Computed values

- free pair of neutral selenium and cadmium atoms, lowest-lying electronic state obtained: scalar-relativistic r2SCAN energy separation of the two lowest-lying electronic configurations found at an internuclear distance of 0.4 Å 0.82 eV, energy separation of the two lowest-lying electronic configurations found at an internuclear distance of 0.45 Å 0.36 eV, energy separation of the two lowest-lying electronic configurations found at an internuclear distance of 0.5 Å 0.13 eV, energy separation of the two lowest-lying electronic configurations found at an internuclear distance of 0.7 Å 0.30 eV, energy separation of the two lowest-lying electronic configurations found at an internuclear distance of 2.2 Å 0.55 eV, energy separation of the two lowest-lying electronic configurations found at an internuclear distance of 2.4 Å 0.10 eV
- free pair of neutral phosphorus and tantalum atoms, lowest-lying electronic state obtained: scalar-relativistic r2SCAN energy separation of the two lowest-lying electronic configurations found at an internuclear distance of 0.25 Å 0.48 eV, energy separation of the two lowest-lying electronic configurations found at an internuclear distance of 0.9 Å 0.32 eV, energy separation of the two lowest-lying electronic configurations found at an internuclear distance of 1 Å 0.89 eV, energy separation of the two lowest-lying electronic configurations found at an internuclear distance of 1.1 Å 0.11 eV, energy separation of the two lowest-lying electronic configurations found at an internuclear distance of 1.2 Å 0.09 eV, energy separation of the two lowest-lying electronic configurations found at an internuclear distance of 1.3 Å 0.29 eV
- free pair of neutral zinc and barium atoms, lowest-lying electronic state obtained: scalar-relativistic r2SCAN energy separation of the two lowest-lying electronic configurations found at an internuclear distance of 1.5 Å 0.97 eV, energy separation of the two lowest-lying electronic configurations found at an internuclear distance of 1.6 Å 0.94 eV, energy separation of the two lowest-lying electronic configurations found at an internuclear distance of 1.8 Å 0.90 eV, energy separation of the two lowest-lying electronic configurations found at an internuclear distance of 2 Å 0.69 eV, energy separation of the two lowest-lying electronic configurations found at an internuclear distance of 2.2 Å 0.42 eV, energy separation of the two lowest-lying electronic configurations found at an internuclear distance of 2.4 Å 0.16 eV
- free pair of neutral phosphorus and iron atoms, lowest-lying electronic state obtained: scalar-relativistic r2SCAN energy separation of the two lowest-lying electronic configurations found at an internuclear distance of 1.2 Å 0.02 eV, energy separation of the two lowest-lying electronic configurations found at an internuclear distance of 1.3 Å 0.12 eV, energy separation of the two lowest-lying electronic configurations found at an internuclear distance of 1.4 Å 0.27 eV, energy separation of the two lowest-lying electronic configurations found at an internuclear distance of 1.5 Å 0.23 eV, energy separation of the two lowest-lying electronic configurations found at an internuclear distance of 1.6 Å 0.09 eV, energy separation of the two lowest-lying electronic configurations found at an internuclear distance of 1.8 Å 0.10 eV
- an isolated pair of neutral Cl and Rb atoms, lowest electronic state found: scalar-relativistic r2SCAN energy separation of the two lowest-lying electronic configurations found at an internuclear distance of 0.45 Å 0.77 eV, energy separation of the two lowest-lying electronic configurations found at an internuclear distance of 0.6 Å 0.52 eV, energy separation of the two lowest-lying electronic configurations found at an internuclear distance of 0.7 Å 0.01 eV, energy separation of the two lowest-lying electronic configurations found at an internuclear distance of 0.8 Å 0.76 eV, energy separation of the two lowest-lying electronic configurations found at an internuclear distance of 0.9 Å 0.62 eV, energy separation of the two lowest-lying electronic configurations found at an internuclear distance of 1 Å 0.09 eV
- free pair of neutral titanium and lead atoms, lowest-lying electronic state obtained: scalar-relativistic r2SCAN energy separation of the two lowest-lying electronic configurations found at an internuclear distance of 1.1 Å 0.26 eV, energy separation of the two lowest-lying electronic configurations found at an internuclear distance of 1.2 Å 0.40 eV, energy separation of the two lowest-lying electronic configurations found at an internuclear distance of 1.3 Å 0.16 eV, energy separation of the two lowest-lying electronic configurations found at an internuclear distance of 1.4 Å 0.01 eV, energy separation of the two lowest-lying electronic configurations found at an internuclear distance of 1.5 Å 0.69 eV, energy separation of the two lowest-lying electronic configurations found at an internuclear distance of 1.6 Å 0.40 eV
- an isolated pair of neutral Li and Zr atoms, lowest electronic state found: scalar-relativistic r2SCAN energy separation of the two lowest-lying electronic configurations found at an internuclear distance of 0.25 Å 0.90 eV, energy separation of the two lowest-lying electronic configurations found at an internuclear distance of 0.3 Å 0.58 eV, energy separation of the two lowest-lying electronic configurations found at an internuclear distance of 0.35 Å 0.13 eV, energy separation of the two lowest-lying electronic configurations found at an internuclear distance of 0.4 Å 0.41 eV, energy separation of the two lowest-lying electronic configurations found at an internuclear distance of 0.45 Å 0.78 eV, energy separation of the two lowest-lying electronic configurations found at an internuclear distance of 0.5 Å 0.82 eV
- free pair of neutral phosphorus and calcium atoms, lowest-lying electronic state obtained: scalar-relativistic r2SCAN energy separation of the two lowest-lying electronic configurations found at an internuclear distance of 1.1 Å 0.59 eV, energy separation of the two lowest-lying electronic configurations found at an internuclear distance of 1.2 Å 0.97 eV, energy separation of the two lowest-lying electronic configurations found at an internuclear distance of 2 Å 0.61 eV, energy separation of the two lowest-lying electronic configurations found at an internuclear distance of 2.2 Å 0.05 eV
- free pair of neutral potassium and manganese atoms, lowest-lying electronic state obtained: scalar-relativistic r2SCAN energy separation of the two lowest-lying electronic configurations found at an internuclear distance of 0.9 Å 0.82 eV, energy separation of the two lowest-lying electronic configurations found at an internuclear distance of 1 Å 0.04 eV, energy separation of the two lowest-lying electronic configurations found at an internuclear distance of 1.1 Å 0.04 eV, energy separation of the two lowest-lying electronic configurations found at an internuclear distance of 1.2 Å 0.02 eV, energy separation of the two lowest-lying electronic configurations found at an internuclear distance of 1.3 Å 0.23 eV, energy separation of the two lowest-lying electronic configurations found at an internuclear distance of 1.4 Å 0.32 eV
- an isolated pair of neutral C and Ni atoms, lowest electronic state found: scalar-relativistic r2SCAN energy separation of the two lowest-lying electronic configurations found at an internuclear distance of 1.1 Å 0.09 eV, energy separation of the two lowest-lying electronic configurations found at an internuclear distance of 1.2 Å 0.04 eV, energy separation of the two lowest-lying electronic configurations found at an internuclear distance of 1.3 Å 0.15 eV, energy separation of the two lowest-lying electronic configurations found at an internuclear distance of 1.4 Å 0.23 eV
- free pair of neutral magnesium and yttrium atoms, lowest-lying electronic state obtained: scalar-relativistic r2SCAN energy separation of the two lowest-lying electronic configurations found at an internuclear distance of 2.6 Å 0.39 eV, energy separation of the two lowest-lying electronic configurations found at an internuclear distance of 2.8 Å 0.12 eV, energy separation of the two lowest-lying electronic configurations found at an internuclear distance of 3 Å 0.04 eV
- free pair of neutral neon and selenium atoms, lowest-lying electronic state obtained: scalar-relativistic r2SCAN energy separation of the two lowest-lying electronic configurations found at an internuclear distance of 0.5 Å 0.40 eV, energy separation of the two lowest-lying electronic configurations found at an internuclear distance of 1.8 Å 0.42 eV, energy separation of the two lowest-lying electronic configurations found at an internuclear distance of 2 Å 0.44 eV, energy separation of the two lowest-lying electronic configurations found at an internuclear distance of 2.2 Å 0.74 eV, energy separation of the two lowest-lying electronic configurations found at an internuclear distance of 2.4 Å 0.42 eV, energy separation of the two lowest-lying electronic configurations found at an internuclear distance of 2.6 Å 0.24 eV
- an isolated pair of neutral O and As atoms, lowest electronic state found: scalar-relativistic r2SCAN energy separation of the two lowest-lying electronic configurations found at an internuclear distance of 0.15 Å 0.58 eV, energy separation of the two lowest-lying electronic configurations found at an internuclear distance of 0.2 Å 0.16 eV, energy separation of the two lowest-lying electronic configurations found at an internuclear distance of 0.25 Å 0.02 eV, energy separation of the two lowest-lying electronic configurations found at an internuclear distance of 0.3 Å 0.40 eV, energy separation of the two lowest-lying electronic configurations found at an internuclear distance of 0.35 Å 0.52 eV, energy separation of the two lowest-lying electronic configurations found at an internuclear distance of 0.4 Å 0.75 eV
- free pair of neutral sodium and potassium atoms, lowest-lying electronic state obtained: scalar-relativistic r2SCAN energy separation of the two lowest-lying electronic configurations found at an internuclear distance of 1 Å 0.92 eV, energy separation of the two lowest-lying electronic configurations found at an internuclear distance of 2.4 Å 0.98 eV, energy separation of the two lowest-lying electronic configurations found at an internuclear distance of 2.6 Å 0.94 eV, energy separation of the two lowest-lying electronic configurations found at an internuclear distance of 2.8 Å 0.90 eV
- free pair of neutral copper and germanium atoms, lowest-lying electronic state obtained: scalar-relativistic r2SCAN energy separation of the two lowest-lying electronic configurations found at an internuclear distance of 0.9 Å 0.32 eV, energy separation of the two lowest-lying electronic configurations found at an internuclear distance of 1 Å 0.94 eV, energy separation of the two lowest-lying electronic configurations found at an internuclear distance of 1.2 Å 0.95 eV, energy separation of the two lowest-lying electronic configurations found at an internuclear distance of 1.3 Å 0.51 eV, energy separation of the two lowest-lying electronic configurations found at an internuclear distance of 1.4 Å 0.18 eV, energy separation of the two lowest-lying electronic configurations found at an internuclear distance of 1.5 Å 0.09 eV
- free pair of neutral nitrogen and scandium atoms, lowest-lying electronic state obtained: scalar-relativistic r2SCAN energy separation of the two lowest-lying electronic configurations found at an internuclear distance of 0.6 Å 0.73 eV, energy separation of the two lowest-lying electronic configurations found at an internuclear distance of 0.7 Å 0.78 eV, energy separation of the two lowest-lying electronic configurations found at an internuclear distance of 0.9 Å 0.27 eV, energy separation of the two lowest-lying electronic configurations found at an internuclear distance of 1 Å 0.64 eV, energy separation of the two lowest-lying electronic configurations found at an internuclear distance of 1.1 Å 0.99 eV